Computed values

r2SCAN run on monoclinic Cs₂CaZn₂S₄ [C2/m], uniaxial strain ε = -1% along [010] finished: average electron effective mass = 0.31 m_e
HSE06+D3 run on triclinic C₈H₁₀N₂O₆ [P1] finished: average electron effective mass = 5.05 m_e
rMS-RPBEl run on monoclinic C₁₀H₆B₂F₄N₄ [C2/m], under 6 GPa pressure finished: average electron effective mass = 3.52 m_e
PBEsol run on rhombohedral ordered Al₀.₅Ga₁.₅O₃ [R3], +3% biaxial strain in (0001), no Poisson relaxation finished: average electron effective mass = 0.24 m_e
r2SCAN run on tetragonal Tl₂CdSiS₄ [I4̄2m] finished: average electron effective mass = 0.39 m_e
HSE06 run on cubic red copper oxide (Cu₂O) [Pn3̄m], +2.25% shear, axes [110] and [001] finished: average electron effective mass = 0.84 m_e; vs measured: unstrained Cu2O (Pn-3m): electron mass 1 m_e
r²SCAN+rVV10 run on monoclinic dibromogermane (GeH₂Br₂) [C2/m], same cell size and shape as GeH₂Cl₂ finished: average electron effective mass = 0.39 m_e
r²SCAN+D3(BJ) run on triclinic C₁₆H₂₄B₂P₂ [P1̄], under 0.5 GPa pressure finished: average electron effective mass = 2.14 m_e
PBEsol run on SnBi2PbO6 [R3] finished: average electron effective mass = 1.59 m_e
PBEsol run on monoclinic ordered Ca₂Mg₀.₅Cd₀.₅PAs [Cm], (001) biaxial strain, ε = -0.5% finished: average electron effective mass = 0.36 m_e
r2SCAN run on bromellite (beryllium monoxide) finished: average electron effective mass = 0.58 m_e
PBEsol run on alpha-bismuth iron oxide, (112̄0) biaxial strain, ε = +1% (remark: doubtful) finished: average electron effective mass = 4.81 m_e